Compound & Space group & Functional & E_form [eV/atom] \\
\hline
Bi₂Cu₂HfO₄Se₂ & I4/mmm & DFT (r2SCAN) & -1.50 \\
Y₅Au₄In & P4/mmm & DFT (r2SCAN) & -0.85 \\
LiCaI₃ & P2₁/m & r2SCAN+rVV10 & -1.64 \\
CrGe (chromium monogermanide) & Amm2 & DFT (r2SCAN) & 0.05 \\
Ti₂CTe & R3m & DFT (r2SCAN) & -0.80 \\
KCrCl₂F & P4/mmm & r2SCAN+U & -2.12 \\
YbPd₂Al₃ & P6/mmm & DFT (r2SCAN) & -0.84 \\
MnTcO₄Br & C2/m & r2SCAN+U & -1.63 \\
Y₂RhSi₃ & P6/mmm & DFT (r2SCAN) & -1.00 \\
CaPbInCl₅ & C2/c & r2SCAN+rVV10 & -1.76 \\
Rb₂PuZrSe₄ & P2/m & r2SCAN+rVV10 & -1.68 \\
Rb₃Na₂ReO₆ & C2/m & DFT (r2SCAN) & -1.79 \\
Zr₄CoBi₂ & I4/mcm & DFT (r2SCAN) & -0.42 \\
Ni₅Rh₆Ir & Cmmm & DFT (r2SCAN) & 0.04 \\
Y₂NiCu₃Ge₄ & P-4m2 & DFT (r2SCAN) & -0.54 \\
Hf4NiP & P4/mcc & DFT (r2SCAN) & -0.68 \\
AgPbI₃ & Cmc2₁ & r2SCAN+rVV10 & -0.52 \\
RbHgClF₂ & P4/mmm & DFT (r2SCAN) & -1.87 \\
SrPd₂Bi₂ & C2/m & r2SCAN+rVV10 & -0.61 \\
Ti₃Mo₂Ga & Cmmm & DFT (r2SCAN) & -0.28 \\
Ag₂GeF₆ (silver hexafluorogermanate) & P2₁/c & DFT (r2SCAN) & -2.05 \\
Ti₄Cr₂In₅ & P2/m & DFT (r2SCAN) & -0.10 \\
C₄H₆N₆O & Cc & r2SCAN+rVV10 & -0.13 \\
ordered Cu₂Ga₀.₅Al₀.₅ & C2/m & DFT (r2SCAN) & -0.14 \\